With LDA, we obtain for HgHfI₆ (R3̄, no. 148) a hole conductivity effective mass (directional harmonic mean) of 0.502 m_0, a shear modulus (VRH average) of 13.90 GPa, a Young's modulus E in the Hill approximation of 36.52 GPa, a single-crystal elastic constant C11 of 52.11 GPa and a single-crystal elastic constant C12 of 23.62 GPa.
With SCAN+rVV10, we obtain for Sc₅AgSe₈ (F4̄3m, no. 216) a hole conductivity effective mass (directional harmonic mean) of 0.662 m_0.
With PBEsol, we obtain for Mg₂HfTiN₄ (P2/m, no. 10) a hole conductivity effective mass (directional harmonic mean) of 0.421 m_0, a shear modulus (VRH average) of 150.6 GPa, a Young's modulus E in the Hill approximation of 361.5 GPa, a Hill-averaged Poisson ratio of 0.200, a speed of sound (longitudinal, polycrystalline) of 7.804 km s⁻¹ and a polycrystalline transverse sound velocity of 4.777 km s⁻¹.
Calculations on HgAsP (R3m, no. 160) with r2SCAN yield a hole conductivity effective mass (directional harmonic mean) of 0.389 m_0, a shear modulus (VRH average) of 13.18 GPa, a Young's modulus E in the Hill approximation of 33.53 GPa and a Hill-averaged Poisson ratio of 0.272.
Calculations on MgZnCdSnSe4 (I-4) with TASK yield a hole conductivity effective mass (directional harmonic mean) of 1.148 m_0.
Calculations on ZnGa6SnN8 (P-42m) with r2SCAN (remark: doubtful) yield a hole conductivity effective mass (directional harmonic mean) of 0.361 m_0.
Calculations on Bi₂Sb₂STe₅ (R3m, no. 160) with LDA yield a hole conductivity effective mass (directional harmonic mean) of 0.386 m_0.
With r2SCAN+D3(BJ), we obtain for ZnSe₂C₂O₆F₆ (R3̄, no. 148) a hole conductivity effective mass (directional harmonic mean) of 2.641 m_0 and a highest zone-center phonon frequency of the computed cell of 1180 cm^-1.
Calculations on Ni₃V₂O₈ (P1̄, no. 2) with r2SCAN+rVV10 (remark: doubtful) yield a hole conductivity effective mass (directional harmonic mean) of 2.809 m_0.
With r2SCAN, we obtain for Na2Al2Se3S (P1) (remark: doubtful) a hole conductivity effective mass (directional harmonic mean) of 0.657 m_0.
Calculations on SrPbO3 (R-3) with LDA (remark: doubtful) yield a hole conductivity effective mass (directional harmonic mean) of 2.105 m_0.
With HISS+SOC, we obtain for In2GeS (I-42d) a hole conductivity effective mass (directional harmonic mean) of 0.225 m_0.